DFT results

## trimagnesium diantimonide [P-3m1, No. 164], uniaxial strain ∥ [11-20]: -1.5%, transverse dimensions constant
PBEsol results
E<sub>strained</sub> − E<sub>unstrained</sub>: 1.453 meV per atom
σ (uniaxial, tension positive): -1.202 GPa

## galena (lead monosulfide), +3.6% isotropic strain within the (001) plane
PBEsol results
E<sub>strained</sub> − E<sub>unstrained</sub>: 28.80 meV per atom
average in-plane stress (tensile positive): 4.570 GPa

## T2-MgAl<sub>2</sub>C<sub>2</sub>, -1.6% isotropic strain within the (11-20) plane
PBE+D3(BJ) results
E<sub>strained</sub> − E<sub>unstrained</sub>: 6.016 meV per atom
average in-plane stress (tensile positive): -5.257 GPa

## CaZn<sub>2</sub>Sb<sub>2</sub> [P-3m1, No. 164], +1% isotropic strain within the (0001) plane
SevenNet-l3i5 (machine-learned potential) results
E<sub>strained</sub> − E<sub>unstrained</sub>: 1.153 meV per atom
average in-plane stress (tensile positive): 0.697 GPa